Calculated properties

r2SCAN predicts that the (113) surface of Nd2CuGe3 (Fmmm) has a WF of 3.93 eV.
r2SCAN predicts that the (211) surface of LiTl (Pm-3m) has a WF of 3.61 eV.
r2SCAN+rVV10 predicts that a (131)-oriented Hf₃ScS₆ surface (C2/m, monoclinic) has a WF of 3.74 eV.
r2SCAN predicts that the (102) surface of Ti4TaIr (P4/mmm) has a WF of 4.06 eV.
r2SCAN gives the (110) surface of MoSi2-type Zr2Pd (I4/mmm) a WF of 3.76 eV.
r2SCAN gives a (112)-oriented Pd₅YP surface (P4/mmm, tetragonal) a WF of 4.39 eV.
r2SCAN+rVV10 predicts that a (101̄0)-oriented W₂N surface (P6₃/mmc, hexagonal) has a WF of 4.98 eV.
r2SCAN predicts that the (0001) surface of ScAl2B6 (P6/mmm) has a WF of 4.23 eV.
r2SCAN predicts that a (101̄4)-oriented Co₂Mn₃ surface (R3̄m, rhombohedral) has a WF of 3.96 eV.
r2SCAN predicts that a (011̄2)-oriented Ti₅Al₂N₃ surface (R3̄m, rhombohedral) has a WF of 3.76 eV.
r2SCAN gives a (102)-oriented Pd₄SiAs surface (Pnma, orthorhombic) a WF of 4.66 eV.
r2SCAN predicts that the (11-1) surface of Cr7Se8 (C2/m) has a WF of 4.36 eV.